With PBEsol, we obtain for C1 Ge2 Si3 (11-20) (space group P3m1) (t_film = 7.3 Å) a surface energy of 0.71 J/m².

With PET-OMat-S (machine-learned potential), we obtain for a (11-20)-oriented surface of Ti-Au-Al compound TiAuAl (space group P-6m2) (t_film = 10.9 Å) a surface energy of 1.51 J/m².

Calculations on As2 Se1 Si1 Y4 (100) (space group I-4m2) (t_film = 14.3 Å) with r²SCAN+D3(BJ) (remark: doubtful: it includes the strain energy of another functional's geometry) yield a surface energy of 0.91 J/m².

Calculations on a (100)-oriented surface of Au-Ag compound AuAg2 (space group Immm) (t_film = 5.7 Å) with r²SCAN yield a surface energy of 1.08 J/m².